Calculated properties

[PW91] Ge4SSeSn2Te4 in Pm, #6 (remark: doubtful: it includes the strain energy of another functional's geometry): ΔH_mix relative to SnGe2SeTe2 (P3m1) and SnGe2STe2 (P3m1) = 0.291 meV atom⁻¹